First-principles data

Calculations on a sheet of MoSTe (+1% biaxial strain in its plane) with DFT (r2SCAN) yield a strain-induced change in total energy of 2.468 meV/atom and a mean normal membrane stress (tension positive) of 1.305 N/m.